Simulation summary

formula; case; method; remark; activation barrier (from the adsorbed state) [eV]
β-Si3N4(0001) with surface densities of 6.0 NH2/nm² and 6.0 NH/nm²; etch step (*N)2(*NH)Si(NH2) + HF(g) + HF(g) → (*N)2(*NH)SiF + HF(g) + NH3(g) (HF replacing NH2, with a second HF as the proton's relay), periodic surface cell, 1.50 nm² in area; rev-vdW-DF2//r2SCAN+rVV10; "r2SCAN+rVV10 missed its lab check on barriers; a higher saddle may lie on the way; the saddle covers only a later part of the step"; 1.17